Calculated properties

The (001) surface of CaPb₄S₅ (Immm, #71) (10.4 Å slab) was studied in HSEsol (remark: doubtful: it includes the strain energy of another functional's geometry), where its surface energy equals 0.6 J/m2. Within DFT (LDA), the (010) surface of Ca6Pd5Ag (Cmmm) (22.3 Å film) (remark: doubtful: it includes the strain energy of another functional's geometry) is found to have a surface energy of 1.0 J/m2. The (100) surface of ScAlGe (Cmcm, #63) (7.9 Å slab) was studied in DFT (r2SCAN), where its surface energy equals 1.3 J/m2. The (11-20) surface of Nb2GaC MAX phase (P63/mmc) (6.2 Å film) was studied in optPBE-vdW (remark: doubtful: it includes the strain energy of another functional's geometry), where its surface energy equals 2.5 J/m2.